First-principles data

We ran r²SCAN on orthorhombic CaYB$_{3}$O$_{7}$ (Cmm2) (temperature: 300) and found that its phonon thermal conductivity κ$_{ph}$ in the direction where it is highest, from the Boltzmann equation with r2SCAN at 300 K is 12.79 W m-1 K-1, its isotope-pure κ$_{ph}$ at T = 300 K, averaged over directions (BTE, r2SCAN) is 12.04 W m-1 K-1, its four-phonon scattering fraction for heat-carrying modes at 300 K from the Boltzmann transport equation with r2SCAN is 2.8 %, its cutoff MFP giving half of the total lattice thermal conductivity at 300 K by the BTE with the r2SCAN meta-GGA is 74.9 nm, its r2SCAN phonon thermal conductivity in the a direction at 300 K from Boltzmann transport theory is 12.37 W m-1 K-1 and its κ$_{L}$ along b at 300 K (r2SCAN, phonon BTE) is 10.68 W m-1 K-1.